With r2SCAN+rVV10, we obtain for trigonal NaCaPuCl6 (space group P-31c) a net magnetic moment μ of 0.6 μ_B/atom.